Calculated properties

Calculations on hexagonal Hf₄C₂AsTe [P6̄m2, No. 187] with SevenNet-l3i5 (machine-learned potential) yield a VRH shear modulus G of 64.16 GPa, a VRH Young's modulus of 170.6 GPa, an elastic stiffness c11 of 252.6 GPa, an elastic stiffness c12 of 118.1 GPa, an elastic stiffness c13 of 129.7 GPa and an elastic stiffness c33 of 239.0 GPa. With PET-OMAD-S (machine-learned potential), we obtain for tetragonal TaRh intermetallic [P4/mmm, No. 123] a VRH shear modulus G of 81.04 GPa, a VRH Young's modulus of 218.0 GPa, an elastic stiffness c11 of 379.7 GPa, an elastic stiffness c12 of 117.1 GPa, an elastic stiffness c13 of 187.0 GPa and an elastic stiffness c33 of 380.7 GPa. Calculations on hexagonal Sc₃PdPt₂Sn₃ intermetallic [P6̄2m, No. 189] with PET-OMAD-S (machine-learned potential) yield a VRH shear modulus G of 52.78 GPa, a VRH Young's modulus of 138.2 GPa, an elastic stiffness c11 of 207.6 GPa, an elastic stiffness c12 of 88.44 GPa, an elastic stiffness c13 of 98.20 GPa and an elastic stiffness c33 of 128.8 GPa. With PET-OMat-S (machine-learned potential), we obtain for orthorhombic Fe₅CoPt₄ intermetallic [Pmmm, No. 47] a VRH shear modulus G of 93.32 GPa, a VRH Young's modulus of 240.2 GPa, a Poisson's ratio ν_H in the Hill approximation of 0.287, a longitudinal wave velocity of the polycrystalline aggregate of 4.645 km s⁻¹, an aggregate shear-wave velocity V_S of 2.539 km s⁻¹ and a Debye temperature from elastic constants of 360.1 K.